{"formula": "amorphous InGaO_x (In/Ga = 1/2)", "case": "O atom (bonded to 2 In and 1 Ga; 2.49 Å from the defect) at an O vacancy (charge +2; the missing O was bonded to 3 In and 1 Ga; nearest metals Ga at 2.3 Å, In at 2.3 Å, In at 2.4 Å, In at 2.7 Å and Ga at 2.9 Å)", "xc": "r2SCAN", "remark": "such values missed their lab check; a learned potential made the glass", "¹⁷O quadrupole coupling C_Q (eQV_zz/h) [MHz]": 6.24, "electric-field-gradient (EFG) asymmetry η": 0.26}
{"formula": "amorphous InGaO_x (In/Ga = 3/1)", "case": "O atom (bonded to 3 In and 1 Ga; to 2 In and 1 Ga without the defect; 3.86 Å from the defect) at interstitial H (charge -1; as a hydroxyl; nearest metals In at 2.6 Å, In at 2.6 Å, In at 2.7 Å, In at 2.7 Å and In at 3.1 Å)", "xc": "LAK on r²SCAN geometries", "remark": "such values missed their lab check; a learned potential made the glass; metals trap two of the electrons, and in HSE06 such forms are almost never as stable as charge +1; includes a lasting rearrangement of the glass", "¹⁷O quadrupole coupling C_Q (eQV_zz/h) [MHz]": 3.36}
{"formula": "clean TaC(100) surface with an adsorbed Al_3 cluster", "case": "lowest total energy among the structures sampled, no cluster-surface reaction", "xc": "r²SCAN+rVV10", "remark": "this method missed its lab check", "energy per atom to break the cluster up completely into isolated adatoms on the surface [eV]": 0.27, "reaction energy for cluster(N) → cluster(N−1) + isolated adatom, all adsorbed [eV]": 0.27, "E_f/atom, referenced to the bulk metal [eV]": 0.12, "Eb/n relative to isolated gas-phase atoms (positive = bound) [eV]": 3.62}
{"formula": "Cu substituting for Al at the coincidence interface of NiAl(110) with Ta-terminated WC-type TaN(0001)", "case": "area per solute 1.51 nm², supercell with 13:20 surface cells, rotation angle 16.1°, in-plane strains in TaN of 1.5% and -0.6%", "xc": "r2SCAN", "remark": "this method missed its lab check; an idealized interface, with no sites tried inside the TaN; the host has moments that may be an artifact; the conductor would break within itself first", "change in ideal work of separation per segregant atom, Rice-Wang thermodynamic model, segregant on the NiAl fracture surface (negative if embrittling) [eV]": 0.66, "change in work of separation per unit area, solute on the NiAl fracture surface [J/m2]": 0.07}
{"formula": "orthorhombic HfO₂ (hafnium dioxide)", "sg": "#29", "case": "F(O)-Sr(Hf) complex, charge 0, spin 1/2, on the O site with 3 Hf at a mean 2.10 Å, about C1 symmetry, nucleus: O with 3 Hf at 2.03 to 2.14 Å, 4.54 Å from the atom with the most spin", "xc": "DD-PBE0 on HSE06 geometries", "remark": "this charge is never the stable one; the electron may be partly the host's own", "isotropic ¹⁷O HFCC [MHz]": -2.31, "¹⁷O anisotropic hfi parameter (A∥ − a)/2 [MHz]": -2.76, "¹⁷O quadrupolar coupling constant CQ [MHz]": 1.52, "Voronoi spin population of the atom [electrons]": 0.015}
{"formula": "1T-PtSe₂ (monolayer, free-standing), defect: Sn adatom", "xc": "HSE06", "remark": "such sites, shapes and spins missed their lab check", "total spin magnetisation (q = +2) [Bohr magnetons]": 0.0, "d_min(Sn–Se) in charge state +2 [angstrom]": 2.80, "height of tin above the surface atomic plane of the 2D layer (charge state +2) [angstrom]": 1.83, "Bader charge of the Sn atom in charge state +2 [e]": 1.09, "total spin magnetisation (q = +1) [Bohr magnetons]": 1, "d_min(Sn–Se) in charge state +1 [angstrom]": 2.71}
{"formula": "oxygen vacancy near the a-La₂O₃/a-SiO₂ interface", "case": "d_int = 6.1 Å (in a-La₂O₃, from interface #1)", "xc": "HSE06", "remark": "one site in one model; a nearby site is lower; a lower state of another sort isn't counted; includes a wider rearrangement of the stack; a lower structure may be missing; this method missed its lab check", "trap energy ET − EV for the +2/+1 transition, with respect to the a-La₂O₃ valence band [eV]": 3.27}
{"formula": "amorphous carbon-doped silicon oxide (SiCOH) with a methyl/Si molar ratio of unity (represented by Si₂₂C₂₂O₃₃H₆₆)", "case": "reaction Si-CH3 + H2S → Si-SH + CH4 of one molecule with one Si-CH3 bond, d(Si–C) = 1.84 Å for a single typical bond, Si–O = 1.63, 1.63, 1.63 Å and Si–C = 1.84 Å at the attacked Si, leaving C bound to 3 H and 1 Si at 111°, 111°, 111° to the bond", "xc": "r²SCAN+rVV10", "remark": "the glass is a bond-switching model", "zero-point contribution to the precursor-state energy (referenced to the gas-phase molecule and pristine glass) [eV]": 0.06, "transition-state ΔZPE with respect to the free molecule and the bare glass [eV]": 0.04, "ZPE-corrected minus uncorrected reaction energy (relative to the free gas and the empty glass, by-product released to the gas phase) [eV]": 0.07}
{"formula": "hexagonal titanium aluminum nitride (Ti₂AlN)", "sg": "#194", "case": "V_Al–B complex, B coordinated by 6 Al and 6 Ti", "xc": "r2SCAN", "remark": "not checked against measurements", "vacancy trapping energy of interstitial boron neglecting zero-point energy (positive when trapping is favorable) [eV]": 1.81, "Eb of interstitial B to the vacancy (with ZPE, Eb > 0 for attraction) [eV]": 1.86}
{"formula": "amorphous InGaO_x (In/Ga = 2/1)", "case": "Ga atom (neighbours O at 1.83, 1.84 and 1.86 Å; H at 1.61 Å; nearest metal Ga at 3.06 Å; 1.61 Å from the defect) at an O vacancy holding two H (charge +2; as one H on metal and a hydroxyl; the missing O was bonded to 2 In and 2 Ga; nearest metals Ga at 1.8 Å, Ga at 1.9 Å, In at 2.7 Å, In at 3.2 Å and Ga at 3.5 Å)", "xc": "r²SCAN ΔSCF", "remark": "not checked against measurements; a learned potential made the glass; includes a lasting rearrangement of the glass; without the cell's charged background, about 0.2 eV higher per unit of positive charge", "ΔEB(Ga 2p) with respect to the pristine-film Ga average [eV]": 0.59}
{"formula": "the reaction WOCl4* → WCl4* + O* on Si-terminated tetragonal WSi2(112) precovered with 5.6 I per nm²", "case": "1.24 nm² cell", "xc": "harmonic transition-state theory on r²SCAN+rVV10//rev-vdW-DF2", "remark": "the same calculation in rev-vdW-DF2 missed its lab check on clean surfaces' barriers; the layer has a lower arrangement that the search missed; the barrier may be too high, as the path starts above the reactants' lowest state; the surface itself rearranges; the layer rearranges into a higher form than its reference, and a lower one may exist; may include a further rebuilding of the surface; may be too fast, as any rise to the separated fragments isn't counted", "log10 of the reactive sticking probability at 300 °C, assuming no blocking by the layer": -8.9}
{"formula": "H_fcc/Ru(0001) at θ_H = 1", "case": "N atom (in C12H33HfN4, which has no bond to the surface; bonded to 2 C and Hf; one of 3 alike) of reacted Hf(NEtMe)4 (turned into C12H33HfN4 (with H from the slab, with no bond to the surface)), θ = 0.63 nm⁻²", "xc": "PBEsol ΔSCF on r²SCAN+rVV10 geometries", "remark": "its lab check passed, but had no case like this; other products may be lower; the hole is probably overscreened in this small cell", "binding energy of the N 1s photoemission line (zero at the Fermi level, calibrated using one measured line) [eV]": 399.01}
{"formula": "4H-silicon carbide", "sg": "#186", "case": "F(C)-Mg(Si) complex, 4H polytype, charge 0, spin 1/2, on the hexagonal site of C and the quasi-cubic site of Si, about C1 symmetry, nucleus: Si with 4 C at 1.87 to 1.90 Å, 3.11 Å from the atom with the most spin", "xc": "DD-PBE0 on HSE06 geometries", "remark": "this charge is never the stable one", "Voronoi spin population of the atom [electrons]": 0.009}
{"formula": "reaction MoCp(CO)2(NO)* → Mo(cyclo[CCHCHCHCH])(CO)2(NO)* + H* on Mo(321) precovered with 10.8 H per nm²", "case": "slab area 1.67 × 10⁻¹⁴ cm² per cell", "xc": "harmonic transition-state theory on rev-vdW-DF2", "remark": "this method missed its lab check on clean surfaces' barriers; an adsorbed state may be short-lived; may be too fast, as any rise to the separated fragments isn't counted", "log10 kf(200 °C) in s⁻¹": -1.7, "log10 kf(300 °C) in s⁻¹": 0.7, "log10 kf(400 °C) in s⁻¹": 2.5}
{"formula": "added Ir atom in a-Nb₂O₅", "case": "EF = (E_VBM + E_CBM)/2", "xc": "r2SCAN", "remark": "not checked against measurements; a learned potential made the glass", "energetically favoured charge state [e]": 3}
{"formula": "β-Ga₂O₃(010) with 5.8 terminal (μ1) OH and 5.8 bridging OH per nm²", "case": "reaction O-H* + SiCl4 → O-SiCl3* + HCl (first ligand exchange), simulation box cross-sectional area: 1.37 nm2", "xc": "HSE06-D3(BJ)//r²SCAN+rVV10", "remark": "r2SCAN+rVV10 missed its lab check on barriers; a higher saddle may lie on the way; other bonds change too", "intrinsic activation energy (adsorbed state to transition state) [eV]": 0.91, "overall kinetic barrier (largest E_later − E_earlier over all pairs of states, counting desorption) [eV]": 0.91}
{"formula": "reactant complex of the gas-phase protolysis Ti(N(CH3)2)2Cl2 + CH3OH → Ti(N(CH3)2)(CH3O)Cl2 + HN(CH3)2", "case": "2S+1 = 1", "xc": "r²SCAN-D4//ωB97X-D3(BJ)", "remark": "not checked against measurements", "relative enthalpy ΔH at 298 K (isolated reactants taken as zero) [kJ/mol]": -39.1}
{"formula": "transition state no. 3 for Si-O bond cleavage of the SiO₂ cluster model Si(OH)₃-OSi(OH)₂F by aqueous H₃O⁺-assisted acid hydrolysis", "case": "3 further explicit waters, etchant at 1 mol/L, associative path; at this point: Si-O breaks and H transfer", "xc": "ωB97M-V/SMD//B3LYP-D4", "remark": "a structure keeps a stray imaginary mode", "Si–O(leaving group) Wiberg bond index": 0.32, "charge of the central Si in Knizia's intrinsic atomic orbital scheme [e]": 1.90, "partial charge on the leaving oxygen from intrinsic atomic orbital analysis [e]": -0.86}
{"formula": "amorphous InGaO_x (In/Ga = 1/1)", "case": "O atom (bonded to 1 In and 2 Ga; 3.97 Å from the defect) at interstitial H (charge -1; as H on metal; nearest metals In at 1.8 Å, In at 2.2 Å, In at 2.5 Å, Ga at 3.0 Å and Ga at 3.2 Å)", "xc": "HSE06 on r²SCAN geometries", "remark": "such values missed their lab check; a learned potential made the glass; usually not the lowest form at this charge", "¹⁷O quadrupole coupling C_Q (eQV_zz/h) [MHz]": 4.22}
{"formula": "TiO₂(101) (anatase, clean surface)", "case": "ordered monolayer of the carboxylic acid C12H24O3 (R-COOH → RCOO* + H*, R = 11-hydroxyundecyl, H* on a surface anion), 3.45 × 10¹⁴ molecules/cm², 2 per cell", "xc": "BEEF-vdW on rev-vdW-DF2 geometries", "remark": "not checked against measurements", "ΔE_rxn per molecule (vs uncoated surface + gas, negative if favourable) [eV]": -1.74}
{"formula": "ZB indium(III) phosphide", "case": "Naᵢ center, defect charge of +1", "xc": "PBEsol", "Na-P bond length (4 nearest P atoms) [angstrom]": 2.62, "radial force constant kr between Na and each of its 4 nearest P neighbours [eV/Å²]": 2.9, "Na-In bond length (6 nearest In atoms) [angstrom]": 3.06, "radial force constant kr between Na and each of its 6 nearest In neighbours [eV/Å²]": 1.4}
{"formula": "C dangling bond with three Si neighbors and an added O atom near the polar 4H-SiC/SiO₂ interface", "case": "0.9 Å deep in 4H-SiC, interface 2, C-face (0001̄) 4H-SiC/SiO₂", "xc": "r2SCAN", "remark": "one site in one model; the site was built around H, so may be tight; a lower structure may be missing; the passivant also bonds to other atoms; not checked against measurements", "O binding energy at fixed charge state q = -1 (free-atom reference, positive = bound) [eV]": 3.88, "energy cost of removing the bound O as a free atom with EF at the conduction band edge of 4H-SiC [eV]": 3.88}
{"formula": "monoclinic zirconium oxide", "case": "La(Zr)-Nb(Zr) complex, charge -1, spin 1/2, about C1 symmetry, nucleus: O with 1 Nb at 2.04 Å and 2 Zr at 2.10 to 2.14 Å, 2.04 Å from the atom with the most spin", "xc": "PBEsol on HSE06 geometries", "isotropic ¹⁷O HFCC [MHz]": 3.66, "¹⁷O anisotropic hfi parameter (A∥ − a)/2 [MHz]": -3.19, "¹⁷O quadrupolar coupling constant CQ [MHz]": -1.51, "Voronoi spin population of the atom [electrons]": 0.032}
{"formula": "amorphous LaAlO3", "case": "reaction Al-O + H2 → Al-H + H-O of one molecule with one Al-O bond, lowest found in a search over such bonds", "xc": "rev-vdW-DF2 on r²SCAN+rVV10 geometries", "remark": "barely checked against measurements; a learned potential made the glass; probably about 0.2 eV too low, to judge by coupled cluster on molecules; the search is unsure in glasses with a metal; the molecule may have easier ways to react; the attacked bond doesn't fully break", "ΔE‡ (relative to the separated gas molecule and glass) [eV]": 0.99}